Pd5Cd [C2/m] by PBEsol -> lowest zone-center optical phonon frequency (negative if imaginary) 98.28 cm-1
Ti4CdC2As [P-6m2] by SevenNet-0 (machine-learned potential) -> lowest zone-center optical phonon frequency (negative if imaginary) 59.57 cm-1
zirconium dialuminide [P6_222] by PBEsol -> lowest zone-center optical phonon frequency (negative if imaginary) -71.84 cm-1
BaCa2Cd [Cmcm] by HSE06 -> lowest zone-center optical phonon frequency (negative if imaginary) 47.52 cm-1
Li2InAlS2TeSe [P1] by PET-MAD-S 1.6 (machine-learned potential) -> lowest zone-center optical phonon frequency (negative if imaginary) 46.17 cm-1
LiGe2 [R-3m] by PBEsol -> lowest zone-center optical phonon frequency (negative if imaginary) 171.2 cm-1
RbNa2Bi [Cmcm] by MACE-MPA-0 (machine-learned potential) -> lowest zone-center optical phonon frequency (negative if imaginary) 22.48 cm-1
C24H15BiF6O8S8 [P-1] by SevenNet-l3i5+D3(BJ) (machine-learned potential) -> lowest zone-center optical phonon frequency (negative if imaginary) -887.5 cm-1
C6H2B2Cl2O4 [P-1], at 4 GPa by HSE06+D3 -> lowest zone-center optical phonon frequency (negative if imaginary) 89.85 cm-1
InPO4 [P6222] by MACE-MPA-0 (machine-learned potential) -> lowest zone-center optical phonon frequency (negative if imaginary) -102.8 cm-1
Sc4TaTiCo6 [I4/mmm] by SevenNet-0 (machine-learned potential) -> lowest zone-center optical phonon frequency (negative if imaginary) 50.63 cm-1
Li3PtPd8 [R-3m] by PET-OMAD-S (machine-learned potential) -> lowest zone-center optical phonon frequency (negative if imaginary) 26.83 cm-1
Fe4MnPd3 [P4/mmm] by PET-OMat-S (machine-learned potential) -> lowest zone-center optical phonon frequency (negative if imaginary) 78.01 cm-1
NbPt4Se8Te2 [P3m1] by r2SCAN+D3(BJ) -> lowest zone-center optical phonon frequency (negative if imaginary) 14.64 cm-1
CuNiAgIn [Pmm2] by SevenNet-0 (machine-learned potential) -> lowest zone-center optical phonon frequency (negative if imaginary) 55.23 cm-1
AsSeCl [P21/m] by rev-vdW-DF2 -> lowest zone-center optical phonon frequency (negative if imaginary) 65.36 cm-1, strong-absorption onset (α = 10 μm⁻¹) 2.087 eV, optical reflectance for 589 nm light 38.47 %, n(589 nm) 4.208, extinction coefficient at 589 nm 0.482, n(193 nm) 0.648